Calculated properties

Calculations on BaY2Se3 [P-3m1, #164] (P-3m1 ordered phase) with DFT-LDA (remark: doubtful: it includes the strain energy of another functional's geometry) yield a ΔE vs. C2/m order of 21.81 meV per atom.